First-principles data

Compound & Functional & Remark & ΔE_diss(0 K) [eV] \\
\hline
removal of one chlorine atom from an isolated GeH2Cl2 molecule to leave GeH2Cl & ωB97M-V//ωB97X-D3(BJ) & not checked against measurements & 4.07 \\